Fe3Pt13 (Amm2, orthorhombic), V_Pt^0 (site 4 of 7), Fe-rich environment, 32 atoms per supercell
functional: LDA
remark: doubtful: it includes the strain energy of another functional's geometry
energy of formation: 1.60 eV

YbMgSn (P31m), neutral Yb vacancy, 27-atom cell, from the pure elements
functional: PBEsol
energy of formation: 2.22 eV

Hf2Nb2CN3 (P2/m, monoclinic), N_C^0, 32-atom cell, μ_i = μ_i(pure element)
functional: PET-OMAD-S (machine-learned potential)
energy of formation: -1.94 eV

Ga2STe2 (Imm2), neutral Ga-on-Te antisite, 35-atom cell, from the pure elements
functional: r2SCAN
energy of formation: 2.01 eV